NaSbAt4 in C2/m
functional: DFT-HSE06
computed energy band gap of an isolated layer: 1.97 eV

Pb2Bi2Se5 in P-3m1
functional: DFT-HSE06
computed energy band gap of an isolated layer: 1.17 eV

CoPd3Se8 in C2/m
functional: r²SCAN+rVV10
computed energy band gap of an isolated layer: 0.00 eV

C7H5CaNO5 in P21/c
functional: r²SCAN+rVV10
computed energy band gap of an isolated layer: 3.75 eV

C6H18FeHgN4Sb2Se5 in P-1
functional: DFT-HSE06
computed energy band gap of an isolated layer: 2.11 eV

YInSe3 in R3m
functional: r²SCAN+rVV10
computed energy band gap of an isolated layer: 0.76 eV

LiIn(IO3)4 in P-1
functional: DFT-HSE06
computed energy band gap of an isolated layer: 4.66 eV

C12H8N2NaO8P in P-1
functional: DFT-HSE06
computed energy band gap of an isolated layer: 3.58 eV